Computed values

With r²SCAN, we obtain for Ni$_2$AgGa$_2$ [P4/mbm, #127] a Ni 3d PDOS per atom integrated over occupied states of 8.9, an occupied Ni 3d band center relative to the Fermi level of -1.95 eV, an Ag 4d PDOS per atom integrated over occupied states of 9.8, an occupied Ag 4d band center relative to the Fermi level of -5.26 eV, a Ga 4s PDOS per atom integrated over occupied states of 1.2 and an occupied Ga 4s band center relative to the Fermi level of -7.45 eV. Calculations on La$_2$Pt$_4$GaAs$_3$ [P$\bar{4}$m2, #115] with r²SCAN yield a La 5d PDOS per atom integrated over occupied states of 2.1, an occupied La 5d band center relative to the Fermi level of -2.90 eV, a La 4f PDOS per atom integrated over occupied states of 0.2, an occupied La 4f band center relative to the Fermi level of -2.02 eV, a Pt 5d PDOS per atom integrated over occupied states of 8.8 and an occupied Pt 5d band center relative to the Fermi level of -3.76 eV. Calculations on C14H16O2Pd [C2221] with r²SCAN+rVV10 yield an O 2p PDOS per atom integrated over occupied states of 4.7 and a centre of gravity of the occupied O 2p states with respect to the top of the valence band of -2.84 eV. With r²SCAN+rVV10, we obtain for LiCaSbCl6 [P-31c] a Sb 5s PDOS per atom integrated over occupied states of 2.0, a centre of gravity of the occupied Sb 5s states with respect to the top of the valence band of -7.10 eV, a Sb 5p PDOS per atom integrated over occupied states of 1.9, a Cl 3p PDOS per atom integrated over occupied states of 5.6 and a centre of gravity of the occupied Cl 3p states with respect to the top of the valence band of -2.27 eV.